Calculated properties

near-interfacial V_O in an amorphous Al2O3/InGa3Zn2O8 bilayer, both layers amorphous, 4.9 Å into the amorphous InGa3Zn2O8 from interface 1, at a site bonded to 1 Ga + 1 In + 1 Zn, Fermi level at the VBM of amorphous InGa3Zn2O8, against O2 molecules; HSE (remark: one site in one model; not checked against measurements); E_f (q = +1): 0.66 eV; E_f (q = 0): 3.37 eV
substitutional zinc (Zn_Al) near the interface in an amorphous Al2O3-on-InGaZn4O7 stack, both layers amorphous, 0.4 Å into the amorphous InGaZn4O7 from interface 1, at a site bonded to 5 O, Fermi level at the VBM of amorphous InGaZn4O7, against hcp Zn and fcc Al; HISS (remark: one site in one model; a hybrid's energy for a metal is a doubtful reference; not checked against measurements); E_f (q = 0): 5.86 eV; E_f (q = -1): 6.91 eV
Cl on O's site in amorphous InGaZnO4 of low density (5.24 g/cm³), mean over sites, Fermi level at the conduction band minimum, against ½Cl2 and ½O2; HISS (remark: a learned potential made the glass; not checked against measurements); E_f (q = +1): 2.02 eV
CH2CHC(O)CHCCHC adsorbed on Ru(0001); RPBE//rev-vdW-DF2 (remark: the same calculation in rev-vdW-DF2 missed its lab check); formation energy referenced to gas-phase CH4, H2O and H2: 8.97 eV
an interstitial O2 molecule in amorphous In-Zn oxide (In:Zn = 2:1), mean over sites beside voids, Fermi level at the conduction band minimum, against O2 gas; HSE06 (relaxed in HSE06) (remark: a learned potential made the glass; not checked against measurements, and a related check on crystals missed; without dispersion); E_f (q = 0): 1.34 eV; E_f (q = -1): 0.69 eV; E_f (q = -2): 0.40 eV
SiHN(C(CH3)(NCH(CH3)2))(CH(CH3)2) adsorbed on Co/Si-terminated CoSi2(110); rev-vdW-DF2 (remark: this method missed its lab check); ΔEf [CH4(g)/NH3(g)/SiH4(g)/H2(g) reference]: 4.81 eV
CNH adsorbed on Co/Si-terminated CoSi(100); RPBE//rev-vdW-DF2 (remark: the same calculation in rev-vdW-DF2 missed its lab check); formation energy referenced to gas-phase CH4, NH3 and H2: 2.12 eV
Ir(CH3C(O)CC(CH3)O)(CO)2/Ir(211) adsorption system; r2SCAN+rVV10//rev-vdW-DF2 (remark: the same calculation in rev-vdW-DF2 missed its lab check; some starts fell apart, so it may be short-lived); formation energy relative to Ir(s), CH4(g), H2O(g) and H2(g): 6.34 eV
BO adsorbate on γ-phase TiAl(110) with Al termination; rev-vdW-DF2 (remark: this method missed its lab check); formation energy referenced to gas-phase BH3, H2O and H2: -2.19 eV
SiC on Ni-terminated δ-Ni2Si(100), indexed with b < a < c; optB88-vdW//rev-vdW-DF2 (remark: the same calculation in rev-vdW-DF2 missed its lab check; the surface itself rearranges); formation energy referenced to gas-phase CH4, SiH4 and H2: 2.06 eV
SiClOC(CH3)(CHC(CH3)(O)) adsorbate on the Si-terminated (111) surface of NiSi2; rev-vdW-DF2 (remark: this method missed its lab check); formation energy with respect to gaseous CH4, H2O, SiH4, HCl and H2: 2.40 eV
BC adsorbed on Mo(110); RPBE//rev-vdW-DF2 (remark: the same calculation in rev-vdW-DF2 missed its lab check); formation energy referenced to gas-phase BH3, CH4 and H2: -0.01 eV
single N-for-O substitution in an amorphous oxide with cation composition In:Ga:Zn = 3:1:2, at an O site originally bonded to In at 2.08 Å, In at 2.09 Å, In at 2.12 Å, Fermi level at the conduction band minimum, against ½N2 and ½O2; HSE (remark: a learned potential made the glass; not checked against measurements, and a related check on crystals missed; one site in one model); E_f (q = +1): 5.43 eV; E_f (q = -1): 4.31 eV
CH3C(CH)N(ads) on hex. MoSi2(10-11) (Si-term.); rev-vdW-DF2 (remark: this method missed its lab check); formation energy referenced to gas-phase CH4, NH3 and H2: 2.21 eV
CH3C(O)CHC(CH2)O on the (111) surface of rhodium precovered with 15.9 silicon atoms per nm², 1.57 nm² cell; r2SCAN+rVV10//rev-vdW-DF2 (remark: the same calculation in rev-vdW-DF2 missed its lab check on clean surfaces; the slab's lower magnetic state isn't used); formation energy referenced to gas-phase CH4, H2O and H2: 4.48 eV
NiO(CH2CHCH2) adsorbed on Ni(111); r2SCAN+rVV10//rev-vdW-DF2 (remark: the same calculation in rev-vdW-DF2 missed its lab check); formation energy relative to Ni(s), CH4(g), H2O(g) and H2(g): 2.86 eV